The reaction MoCl5 → MoCl4* + Cl* at a full inhibitor layer of bis(dimethylamino)dimethylsilane (bound by SiMe2(NMe2)2 + H* → SiC4H12N* + C2H7N; 1.7 per nm²) on amorphous HfO2 with 6.7 OH per nm² (1.19 nm² cell) was studied in r2SCAN+rVV10 (remark: an unconfirmed saddle; one patch of a glass that a learned potential made), where its Bader net atomic charge of the reacting Hf at the saddle point equals 2.69 e, its Bader net atomic charge of the reacting O at the saddle point equals -1.32 e, its Bader net atomic charge of the reacting Mo at the saddle point equals 2.00 e and its Bader net atomic charge of the reacting Cl at the saddle point equals -0.46 e.